First-principles data

When the etch step I(g) → I (on its neighbour Si), with the surface's Si-Si parted (the first reaction of I• near the Si-Si back bond of (*Si)SiI3; once the site has reacted with 2 HI) on Si(111) with one H bonded to every outermost Si atom (surface unit cell of 1.15 nm²) is calculated with r²SCAN+rVV10 (remark: its electronic state is in doubt; the saddle may be that of another motion), the Si-I separation at the saddle point (bond formed in the reaction) is 3.54 Å and the lower bound on the imaginary-mode wavenumber of the transition state is 29 cm-1.